Calculated properties

Task: estimate the PBEsol result for Li2Ni3Ga (space group R-3m, #166) (+2% biaxial (10-10) strain at constant perpendicular cell length).
Answer: average nearest-neighbor distance 2.517 angstrom, minimum first-shell coordination distance d_min of Ga 2.409 angstrom and longest Ga bond length in the first coordination shell 2.421 angstrom

Q: What does LDA give for a 2D sheet of NbWTe4 (in-plane ε_xx = ε_yy = +3%) (remark: doubtful: the average over energy may be far from the value at the Fermi level itself, and can even change the other way)?
A: The DOS near E_F (about ±0.2 eV) is 0.690 states/eV per atom.

Q: What does PBE give for CaSnZr2O6 (space group P4/mmm, #123)?
A: The cell volume per atom is 14.4 Å³ per atom.

Task: estimate the vdW-DF result for a 2D sheet of lithium bromide (LiBr).
Answer: valence band maximum below the vacuum level 7.32 eV

Task: estimate the PBE result for ordered Ta1.5Nb1.5C2 (space group P3m1, #156).
Answer: DOS near E_F (about ±0.4 eV) 0.347 states/eV per atom

Task: estimate the PBEsol result for BaFe2S3 (space group Cmcm, #63).
Answer: formation energy from the elements -1.08 eV atom⁻¹

Q: What does r2SCAN give for ordered Sn0.5Ge0.5 (space group P63mc, #186)?
A: The elastic stiffness c44 is 29.32 GPa, the ν_VRH is 0.230, the Vickers hardness H_V from an empirical formula is 5.463 GPa, the longitudinal acoustic velocity (polycrystalline average) is 4.319 km s⁻¹, the v_t (polycrystal) is 2.558 km s⁻¹ and the θ_D from elastic constants is 275.4 K.

Task: estimate the PBEsol result for a 2D sheet of niobium ditelluride (NbTe2).
Answer: workfunction 4.71 eV